Crystal	Symmetry	System	Method	Cell volume per atom [Å^3/atom]
IAtCl$_2$	P$\bar{1}$	under an applied pressure of 0.5 GPa	rVV10	33.7
RaPtCl$_6$ (radium platinum chloride)	R$\bar{3}$m	+1.5% equibiaxial strain in (0001)	HSE	28.3
ordered In$_{0.5}$Al$_{0.5}$P$_{0.5}$Sb$_{0.5}$	P$\bar{4}$m2	-	WC	26.9
Hg$_3$SeTe$_2$	I$\bar{4}$m2	under an applied pressure of 6 GPa	r²SCAN	30.2